DFT results

Formula, Method, Result
"P_Si in the film at the a-Ti₀.₅₀Si₀.₅₀/Si interface (sample 23, site 4, neighbors: 8 Ti, 1 Si)", "r2SCAN (VASP, relaxed)", "segregation energy ΔE_seg vs. bulk -1.50 eV; change in electron barrier height (ΔΦB,n) -0.0239 eV; volume increase due to the dopant -1.48 Å3"
Σ5(310) boundary of Cu co-doped with C (interstitial site 2 and the spacious substitutional site) and S (the compressed substitutional site), DFT (r2SCAN), average segregation energy per defect -1.18 eV; grain boundary excess energy -1.85 J/m²; GB excess volume 2.00 Å
"sample 1 of the contact of amorphous Ti₀.₃₃Si₀.₆₇ on silicon with Si replaced by Se at plane 2, site 3 (4 Si neighbours)", "a tunnelling model on r2SCAN (VASP, relaxed)", log10 of the specific contact resistivity in Ω·cm² -9.30
"sample 2 of the contact of amorphous Ti₀.₃₃Si₀.₆₇ on silicon with Si replaced by In at plane 3, site 1 (4 Si neighbours)", "r2SCAN (VASP, relaxed)", "segregation energy ΔE_seg vs. bulk -0.385 eV; change in electron barrier height (ΔΦB,n) 0.301 eV; volume increase due to the dopant 2.10 Å3"
Σ = 3 (112) boundary in iridium with P_Ir at the site of small free volume, DFT (r2SCAN), average segregation energy per defect -0.829 eV; GB excess volume 1.03 Å; specific resistance γR 0.8588 fΩ m²
"As dopant occupying Si site 2 in plane 1 of an amorphous Ti₀.₅₀Si₀.₅₀ contact to Si (2 Ti and 2 Si nearest neighbors, sample 10)", "r2SCAN (VASP, relaxed)", "segregation energy ΔE_seg vs. bulk -1.13 eV; change in electron barrier height (ΔΦB,n) -0.0478 eV; volume increase due to the dopant -1.82 Å3"
Σ27(115) grain boundary in Ir with P at interstitial site 2 and H at interstitial site 3, PET-MAD (a learned potential), average segregation energy per defect -1.28 eV; grain boundary excess energy 0.415 J/m²; GB excess volume 0.636 Å
oxygen adlayer on Ru(0001), "BEEF-vdW (VASP, free layers: 2, layers: 4)", adsorption energy ΔE_O at θ = 1/4 ML -2.79 eV; adsorption energy of oxygen on increasing the coverage from 1/4 to 1/2 ML -2.11 eV; O adsorption energy (θ = 1/2 → 1 ML) -1.50 eV